Crystal	Symmetry	Theory	Result
YSc2Ni	Pnma	r2SCAN	nearest neighbours (Sc–Ni) 2.57 Å; nearest neighbours (Y–Ni) 2.68 Å
BiCrO4	P21/c	r2SCAN+U+rVV10	nearest neighbours (Cr–O) 1.65 Å; nearest neighbours (Bi–O) 2.24 Å
LaNi4Sb2	P42/mnm	r2SCAN	nearest neighbours (Ni–Ni) 2.50 Å; nearest neighbours (Ni–Sb) 2.58 Å; nearest neighbours (La–Sb) 3.07 Å
orthorhombic hydrogen chloride	-	r2SCAN+rVV10	nearest neighbours (H–Cl) 1.31 Å
YCuBN	P4/nmm	r2SCAN	nearest neighbours (B–N) 1.44 Å; nearest neighbours (Cu–B) 2.20 Å; nearest neighbours (Y–N) 2.34 Å
C18H30Cl2O2P2PtS2	P-1	r2SCAN+rVV10	nearest neighbours (Pt–Cl) 2.32 Å
Sr2Mg6Zn3	P-62m	r2SCAN	nearest neighbours (Mg–Zn) 2.73 Å; nearest neighbours (Sr–Zn) 3.48 Å
yttrium borate (YBO3)	Pnma	r2SCAN	nearest neighbours (B–O) 1.37 Å; nearest neighbours (Y–O) 2.28 Å
Pd2Ag	I4/mmm	r2SCAN	nearest neighbours (Ag–Ag) 2.78 Å; nearest neighbours (Pd–Pd) 2.78 Å
Zr2GaAl3	R-3m	r2SCAN	nearest neighbours (Ga–Al) 2.63 Å; nearest neighbours (Zr–Al) 3.09 Å
orthorhombic MnNiGe	Pnma	r2SCAN	nearest neighbours (Ni–Ge) 2.33 Å; nearest neighbours (Mn–Ge) 2.56 Å
Fe2VBr8	C2/m	r2SCAN+U+rVV10	nearest neighbours (Fe–Br) 2.30 Å; nearest neighbours (V–Br) 2.61 Å
CaBiO2(NO3)	Imm2	r2SCAN+rVV10	nearest neighbours (N–O) 1.23 Å; nearest neighbours (Bi–O) 2.18 Å; nearest neighbours (Ca–O) 2.24 Å
Na4Ca2SiP4	Cc	r2SCAN	nearest neighbours (Si–P) 2.25 Å; nearest neighbours (Na–P) 2.81 Å; nearest neighbours (Ca–P) 2.89 Å
TiFe2Pt	P4/mmm	r2SCAN	nearest neighbours (Fe–Pt) 2.67 Å; nearest neighbours (Ti–Fe) 2.67 Å
Zr2IrZn6	P-3m1	r2SCAN	nearest neighbours (Ir–Zn) 2.50 Å; nearest neighbours (Zr–Zn) 2.92 Å